DFT results

With r2SCAN+rVV10, we obtain for 1T-hafnium diselenide (0001) an IP of 5.87 eV.

With r2SCAN+rVV10, we obtain for MnZrI6 (0001) [No. 163] an IP of 6.17 eV.

With r2SCAN+rVV10, we obtain for PbBi2S4 (0001) [No. 166] an IP of 6.58 eV.

With DFT (r2SCAN), we obtain for tetragonal mercuric oxide (213) an IP of 6.01 eV.

With DFT (r2SCAN), we obtain for rocksalt-derived Mg2NbN3 (10-1) [No. 12] an IP of 4.50 eV.

Calculations on ordered Mg0.5Hg0.5O (01-12) [No. 166] with DFT (r2SCAN) yield an IP of 6.08 eV.

Calculations on a (010) slab of mullite-type Al5O6(BO3) with r2SCAN+rVV10 yield an IP of 7.48 eV.

With r2SCAN+rVV10, we obtain for the (001) surface of Ruddlesden–Popper Sr3Ti2O7 [I4/mmm] an IP of 4.10 eV.

Calculations on the (100) surface of Ca5Sn2As6 [Pbam] with r2SCAN+rVV10 yield an IP of 3.37 eV.

Calculations on Zr3MoN6 (110) [No. 36] with DFT (r2SCAN) yield an IP of 5.42 eV.

Calculations on the (011) surface of Ag2SiO3 [P212121] with DFT (r2SCAN) yield an IP of 5.50 eV.

Calculations on the (10-1) surface of Ba2SiTe4 [P21/m] with r2SCAN+rVV10 yield an IP of 4.16 eV.

Calculations on stannite copper cadmium germanium selenide (001) [No. 121] with DFT (r2SCAN) yield an IP of 4.98 eV.

With DFT (r2SCAN), we obtain for the (100) surface of CaTe2O5 [P21/c] an IP of 6.97 eV.

With DFT (r2SCAN), we obtain for the (10-11) surface of SrMg2(PO4)2 [P-3] an IP of 6.68 eV.

With r2SCAN+rVV10, we obtain for K2AgVSe4 (001) [No. 70] an IP of 4.65 eV.

With DFT (r2SCAN), we obtain for the (100) surface of SrSiN2 [P21/c] an IP of 2.34 eV.

Calculations on Ga2GeTe (110) [No. 122] with r2SCAN+rVV10 yield an IP of 4.81 eV.

With DFT (r2SCAN), we obtain for the (001) surface of PbMgSnO3 [Pnma] an IP of 4.10 eV.

With r2SCAN+U, we obtain for a (201) slab of Ni2AlO2(BO3) [No. 55] an IP of 5.54 eV.

Calculations on the (10-2) surface of CsTeSe3 [P21/c] with r2SCAN+rVV10 yield an IP of 3.54 eV.

With r2SCAN+rVV10, we obtain for the (001) surface of HfGeS3 [Pnma] an IP of 5.86 eV.

Calculations on Mn2Te3O8 (110) [No. 15] with DFT (r2SCAN) yield an IP of 4.79 eV.

With DFT (r2SCAN), we obtain for Sr2SbCl (0001) [No. 166] an IP of 3.34 eV.